cubic Rb (space group Im-3m) | PBEsol | a: 5.570 angstrom | mass density: 1.643 g/cm3 | mean NN distance: 4.824 angstrom | minimum first-shell coordination distance d_min of Rb: 4.824 angstrom | first-shell Rb bond distance (max.): 4.824 angstrom [experimental value: a = 5.7 Å (bcc), density 1.5 g/cm³ (293 K)]
GaBP2 (space group P3m1) | PBEsol+D3(BJ) | heat of formation: -0.10 eV/atom
rock-salt HfN (space group Fm-3m), +3% uniaxial strain along [001], other dimensions held | PBEsol | bulk resistivity at room temperature: 13.2 μΩ cm [experimental value: unstrained HfN (cubic, Fm-3m): resistivity 33 μΩ cm (298 K)]
RuCuAl (space group F-43m) | PBEsol | atomic volume: 14.7 Å³ per atom